DFT results

Within DFT-PBEsol, the (110) face of HfSnS4 (space group Imma, no. 74) (10.3 Å film) is found to have a mean nearest-neighbor separation of 2.444 angstrom, a vertical distance between the film's topmost and bottommost nuclei of 8.577 angstrom and a smallest interatomic separation of 2.392 angstrom.